1. PdTl (P213), (110) surface: r2SCAN work function 4.08 eV